Simulation summary

| Crystal | Space group | Case | Functional | Remark | Result |
|---|---|---|---|---|---|
| β-Si₃N₄(0001) slab terminated by 6.0 NH₂ and 6.0 NH per square nanometer of surface | - | O atom (in O2; bonded to O) of reacted O3 (split into O2 (on Si) and H2NO (with NH2 from the slab, with no bond to the surface)), adsorbate coverage of 0.67 per nm² | r2SCAN ΔSCF on r2SCAN+rVV10 geometries | not checked against measurements; other products may be lower; less sure, as electrons probably drifted into a level that the hole pulls down | core-level O 1s binding-energy shift (relative to O bonded to 2 O in gaseous O3) -11.42 eV; final-state (screening) part of the O 1s shift (relative to O bonded to 2 O in gaseous O3) -3.55 eV |
| Ni₂LuGe₂ | I4/mmm, tetragonal | - | RPBE | not checked against measurements | electron-phonon coupling constant λ 0.465; transport electron-phonon coupling constant λtr along a 0.553; transport electron-phonon coupling constant λtr along c 0.474; Allen-Dynes logarithmic average phonon frequency 11.1 meV |
| rutile TiO₂ | - | coherent (111) epilayer on IrO₂ substrate, SG Cm, ideal rutile crystal axes (a ≤ b) | PBEsol | not checked against measurements; functionals disagree on whether it's polar; the cell is polar, so this may be a frozen ferroelectric's response; its symmetry isn't settled; undoped rutile TiO2 comes out much too soft | ionic polarization calculated from formal charges 1.5 μC cm⁻² |
| alpha-quartz silica | - | Ir at the Si position, net magnetization 1 μB (q = +2), 0 μB (q = +1) | HSE06 | such values missed their lab check | E(q = +2, Req of q = +1) − E(q = +2, Req of q = +2) 1.04 eV; Huang–Rhys factor S for relaxation in charge state +2 from the geometry of charge state +1 37; energy of the effective phonon mode at charge +2, 1D configuration coordinate for the +2/+1 transition 21 meV; E(q = +1, Req of q = +2) − E(q = +1, Req of q = +1) 1.17 eV; Huang–Rhys factor S for relaxation in charge state +1 from the geometry of charge state +2 35; energy of the effective phonon mode at charge +1, 1D configuration coordinate for the +2/+1 transition 26 meV |